[MGGAC] La12InSn3 (P4/mmm), neutral O at an interstitial site, 32-atom cell: density of states within about 0.4 eV of the Fermi energy = 1.142 states/eV per atom
[TM] Pt4SSe6Te (Cm), neutral vacant Pt site (site 3 of 4), 24-atom cell, from the pure elements (remark: doubtful: it includes the strain energy of another functional's geometry): formation energy = 2.90 eV
[r2SCAN] In2PSb (Ima2): length of lattice vector a = 8.806 angstrom, lattice constant b = 8.829 angstrom, c-axis lattice parameter = 12.47 angstrom
[AM05] NaYTl2Cl6 (R-3), neutral vacant Y site, 40-atom cell: net spin magnetisation per cell = 0.999 μB, max. atomic spin moment ms = 0.279 μB
[PBEsol] CaLa2ZrO6 (R-3): bulk modulus B = 100 GPa
[SevenNet-l3i5 (machine-learned potential)] Mg2Cd3S3Te2 (11-20) (R3m), 6.4 Å film: surface energy γ = 0.30 J/m^2
[r2SCAN] RbKNaSb (110) (F-43m), 8.6 Å film: surface energy γ = 0.30 J/m^2
[HSE06] Y3RuI3 (P21/m), La substituting for Y (12-fold site), 1 in 12: calculated energy gap between occupied and unoccupied states = 0.000 eV